Computed values

V2P4S13 (space group P-1), T/K = 300; r²SCAN+rVV10; 50% quantile of the κL-weighted phonon frequency distribution for a 100 nm grain size: 37 cm⁻¹; 90% quantile of the κL-weighted phonon frequency distribution for a 100 nm grain size: 163 cm⁻¹